Simulation summary

At the dielectric-dependent range-separated hybrid r2SCAN level, hafnium adatom on free-standing monolayer hexagonal BN (remark: such values missed their lab check) shows a transition level above valence band (+1/0) of 3.48 eV, a transition level relative to the vacuum level (+1/0) of -4.37 eV, a transition level above valence band (0/-1) of 6.65 eV and a transition level relative to the vacuum level (0/-1) of -1.20 eV.
At the r2SCAN with HSE06 band edges level, a W substitutional on Cu (W(Cu)) in cuprite Cu2O (remark: spin-orbit coupling matters here, and is left out; less sure for a partly filled d or f shell; a charge may not be stable) shows a transition level above valence band (+1/0) of 1.21 eV, a transition level below conduction band (+1/0) of 0.82 eV, a transition level above valence band (0/-1) of 1.42 eV and a transition level below conduction band (0/-1) of 0.61 eV.
According to dielectric-dependent range-separated hybrid r2SCAN, a vacancy of S in free-standing monolayer 2H-WS2 (remark: such values missed their lab check) has a transition level above valence band (0/-1) of 2.29 eV, a transition level below conduction band (0/-1) of 0.64 eV and a transition level relative to the vacuum level (0/-1) of -4.14 eV.
At the HSE level, the Bi–vacancy pair (V(Si)–Bi(Si)) in diamond cubic Si (net spin 1 μB at charge 0 and 2 μB at charge -1) (remark: the spin is unsure; may be a broken-symmetry spin state) shows a transition level above valence band (0/-1) of 0.75 eV and a transition level below conduction band (0/-1) of 0.39 eV.
At the HSE level, O at an interstitial site in amorphous In-Ga-Zn oxide (In:Ga:Zn = 3:2:1 at. ratio) (at a site where it rests at charge 0 as a peroxide ion, with O bonded to In at 2.10 Å, In at 2.12 Å, and O bonded to Zn at 2.18 Å, In at 2.21 Å) (remark: a learned potential made the glass; not checked against measurements, and a related check on crystals missed; one site in one model) shows a transition level above valence band (0/-2) of 1.36 eV.
According to DD-RSH-CAM, La on In's site in bixbyite In2O3 (Ia-3) (on the 24d site with 6 O neighbours at a mean 2.19 Å) (remark: less sure for a partly filled d or f shell; a charge may not be stable; the carriers may be the host's own; the host's gap may be too wide) has a transition level above valence band (+2/+1) of 1.18 eV and a transition level below conduction band (+2/+1) of 2.49 eV.
At the r²SCAN level, a Hf monovacancy (V(Hf)) in monoclinic HfO2 (net spin 1 μB at charge -1 and 0 μB at charge -2, in a metastable form at charge -1) (remark: one charge is never the lowest (negative U); this method missed its lab check) shows a transition level above valence band (-1/-2) of 1.23 eV and a transition level below conduction band (-1/-2) of 3.35 eV.
According to r²SCAN, a P–B defect pair (P(Si)–B(Si)) in beta-Si3N4 (in its lowest form at each charge) (remark: the pair may not be bound; its two charges lie on unlike sites or axes; not checked against measurements) has a transition level above valence band (0/-2) of 3.73 eV, a pressure coefficient of the transition level's height above the valence band (0/-2) of 18 meV/GPa and a pressure coefficient of the transition level's depth below the conduction band (0/-2) of -3 meV/GPa.
At the r2SCAN with HSE06 band edges level, an As substitutional on O (As(O)) in cubic Dy2O3 (remark: the host's gap may be too narrow; this method missed its lab check; 4f levels left out) shows a transition level above valence band (+1/-1) of 3.41 eV and a transition level below conduction band (+1/-1) of 2.04 eV.
At the HSE level, O at an interstitial site in amorphous In-Ga-Zn oxide (In:Ga:Zn = 1:2:1 at. ratio) (at a site where it rests at charge 0 as a peroxide ion, with O bonded to Ga at 1.89 Å, Zn at 2.09 Å, and O bonded to Zn at 2.03 Å, In at 2.16 Å) (remark: a learned potential made the glass; not checked against measurements, and a related check on crystals missed; one site in one model) shows a transition level above valence band (0/-2) of 1.76 eV.
At the r2SCAN+rVV10 with HSE06 band edges level, interstitial Si in 2H-MoSe2 (P63/mmc) (remark: a lower state may be missing) shows a transition level above valence band (+2/0) of 0.66 eV, a transition level below conduction band (+2/0) of 0.74 eV, a transition level above valence band (0/-2) of 1.07 eV and a transition level below conduction band (0/-2) of 0.32 eV.
According to r2SCAN with HSE06 band edges, a Co substitutional on Al (Co(Al)) in zinc-blende AlAs (F-43m) (remark: less sure for a partly filled d or f shell; this method missed its lab check) has a transition level above valence band (0/-1) of 0.63 eV and a transition level below conduction band (0/-1) of 1.46 eV.
At the HSE level, tin atom replacing molybdenum in a free-standing 2H-MoTe2 monolayer (remark: such values missed their lab check) shows a transition level above valence band (+1/0) of 0.26 eV, a transition level below conduction band (+1/0) of 1.31 eV, a transition level relative to the vacuum level (+1/0) of -4.95 eV, a transition level above valence band (0/-1) of 0.77 eV, a transition level below conduction band (0/-1) of 0.79 eV and a transition level relative to the vacuum level (0/-1) of -4.44 eV.
According to dielectric-dependent range-separated hybrid r2SCAN, substitutional defect Cu_Hf in an unsupported 1T-HfS2 sheet one monolayer thick (remark: the defect holds the carrier little better than the perfect sheet does; an unsure charge correction; such values missed their lab check) has a transition level above valence band (+2/+1) of 0.04 eV, a transition level below conduction band (+2/+1) of 3.02 eV and a transition level relative to the vacuum level (+2/+1) of -7.46 eV.
At the G0W0 from r2SCAN + r2SCAN relaxation energies level, an Au substitutional on Ga (Au(Ga)) in corundum-type Ga2O3 (remark: spin-orbit coupling matters here, and is left out; less sure for a partly filled d or f shell; the host's gap may be too narrow; not converged with the cell's size; not checked against measurements) shows a transition level above valence band (+2/+1) of 2.01 eV and a transition level above valence band (-1/-2) of 3.76 eV.
At the r2SCAN with HSE06 band edges + a hydrogenic model with r2SCAN's band mass level, the Na interstitial (Na(i)) in 4H-SiC (P63mc) (remark: a lower state may be missing; the host's gap may be too narrow) shows a transition level above valence band (+1/0) of 3.09 eV and a transition level below conduction band (+1/0) of 0.05 eV.
At the DD-RSH-CAM level, a Hf substitutional on Al (Hf(Al)) in YAl3N4 (Cm) (an ordered alloy, on the 2a site with 4 N neighbours at a mean 1.95 Å) (remark: spin-orbit coupling matters here, and is left out; less sure for a partly filled d or f shell; this method missed its lab check) shows a transition level above valence band (+1/0) of 4.11 eV and a transition level below conduction band (+1/0) of 0.16 eV.
According to DD-r2SCAN, Cl at a substitutional site (Cl(C)) in C (Fd-3m) (in its lowest form at each charge) (remark: the spin is unsure) has a transition level above valence band (0/-1) of 4.21 eV, a pressure coefficient of the transition level's height above the valence band (0/-1) of 3 meV/GPa and a pressure coefficient of the transition level's depth below the conduction band (0/-1) of 3 meV/GPa.
At the r2SCAN with HSE06 band edges level, a C substitutional on O (C(O)) in rutile TiO2 (remark: a charge may not be stable; an unsure finite-size correction; the host's gap is unsure) shows a transition level above valence band (+6/-2) of 2.63 eV and a transition level below conduction band (+6/-2) of 0.75 eV.
According to r2SCAN with HSE06 band edges, a Rh substitutional on La (Rh(La)) in A-type La2O3 (remark: less sure for a partly filled d or f shell; r2SCAN misplaces the host's 4f levels; the carriers may be the host's own; a charge may not be stable; the host's gap may be too narrow) has a transition level above valence band (+5/+3) of 0.64 eV and a transition level below conduction band (+5/+3) of 4.64 eV.
At the DD-RSH-CAM level, a Si substitutional on O (Si(O)) in alpha-Al2O3 (remark: a charge may not be stable; the host's gap may be too wide) shows a transition level above valence band (+3/+2) of 6.01 eV, a transition level below conduction band (+3/+2) of 3.97 eV, a transition level above valence band (+2/+1) of 6.11 eV, a transition level below conduction band (+2/+1) of 3.87 eV, a transition level above valence band (+1/0) of 6.18 eV and a transition level below conduction band (+1/0) of 3.80 eV.
At the r2SCAN with HSE06 band edges + a polaron self-interaction correction level, a Bi substitutional on Hf (Bi(Hf)) in HfSiO4 (I41/amd) (remark: spin-orbit coupling matters here, and is left out; may be too deep; a charge may not be stable; the host's gap may be too narrow; this method missed its lab check) shows a transition level above valence band (0/-1) of 2.13 eV and a transition level below conduction band (0/-1) of 5.11 eV.
According to dielectric-dependent range-separated hybrid r2SCAN, MoS2 (2H, freestanding monolayer, 2% biaxial tension) with C in place of one S atom (remark: such values missed their lab check) has a transition level above valence band (0/-1) of 1.62 eV, a transition level below conduction band (0/-1) of 0.62 eV and a transition level relative to the vacuum level (0/-1) of -4.88 eV.
According to dielectric-dependent range-separated hybrid r2SCAN, substitutional Se at the W site in a freestanding 2H-WSe2 monolayer under a compressive biaxial strain of 2% (remark: an unsure charge correction; a charge is only barely stable; such values missed their lab check) has a transition level above valence band (-1/-2) of 2.62 eV, a transition level below conduction band (-1/-2) of 0.05 eV and a transition level relative to the vacuum level (-1/-2) of -3.08 eV.